Crystal; Space group; Case; Method; Remark; Total magnetic moment per atom [μ_B/atom]
Mn3N; No. 182; -1.6% biaxial strain in the (10-10) plane; DFT-PBEsol; -; 0.60
MgLa2CrO6; No. 148; +1.6% biaxial strain in the (0001) plane; revTPSS; -; 0.20
FePb4S2Te3; No. 107; -; DFT-HSE06; -; 0.40
VSnO2; No. 166; -; DFT-r2SCAN; -; 0.48
Fe4PtNi; No. 191; -; DFT-PBEsol; -; 1.38
MnCo5Ga2; No. 139; -; DFT-PBEsol; -; 1.12
MoClI3; No. 186; -; DFT-r2SCAN; -; 0.40
Co3Ga2SnGe; No. 15; spins ferromagnetic; DFT-HSE06; -; 0.37
MnO; R-3m; -3.6% biaxial strain in the (0001) plane; PBEsol+U; -; 0.00
K3FeO4; No. 139; -; DFT-PBEsol; -; 0.62
MnCo4Al2In; No. 47; -; mBEEF; -; 0.73
MnAl3; No. 136; +1.6% biaxial strain in the (001) plane, other dimensions held; PBEsol+SOC; -; 0.25
CaMgCo4; No. 216; -0.75% uniaxial strain along [001]; r2SCAN+rVV10; -; 0.98
CeAs5; No. 11; at 3 GPa; DFT-HSE06; -; 0.17
L12 Fe3Ga; Pm-3m; +1.5% uniaxial strain along [111]; HISS; doubtful: the cells may be in different spin or electronic states, so their differences needn't come from the stated change; 2.03
Mg3HfTi2Ag6; No. 65; +1% uniaxial strain along [100]; HISS; -; 0.28
SrMnIrAs2; No. 22; +1.6% uniaxial strain along [001], other dimensions held; optPBE-vdW; -; 0.00
CsRb2RhO4; No. 119; -3% uniaxial strain along [001]; DFT-PBEsol; -; 0.25
Ag2CuF4; Cmce; -0.5% biaxial strain in the (001) plane; SCAN; -; 0.14
NbMoTi2O8; No. 21; -4.5% biaxial strain in the (001) plane; DFT-PBEsol; -; 0.17
Mn3Sn; No. 221; -; DFT-PBEsol; not the ground state; 1.50
CsMnVCl6; No. 149; -; DFT-PBEsol; -; 0.78
PrSCl; P4/nmm; +3.6% shear strain between [110] and [001]; DFT-HSE06; -; 0.67
Mn3Pt4Cu; No. 123; -; PBEsol+SOC; not the ground state; 1.53
HfTiVSe6; No. 8; -1.5% uniaxial strain along [010]; r2SCAN+D3(BJ); -; 0.15
Fe5Al3; No. 65; +0.75% uniaxial strain along [001]; DFT-r2SCAN; doubtful: it relaxed to a cell whose proportions differ from the given one's by over 8%; 1.52
IrCo8; No. 139; -; DFT-PBEsol; -; 1.47
Mg4CuO5; No. 87; -; BEEF-vdW; -; 0.07
TiCo4Ir; No. 216; -; DFT-r2SCAN; doubtful; 1.16
MnFePtCo; No. 44; -3.6% uniaxial strain along [100]; DFT-r2SCAN; -; 0.00
RuNi6Cu5; No. 71; -; DFT-PBEsol; -; 0.21
MnCl3; R-3; -; r2SCAN+rVV10; -; 1.00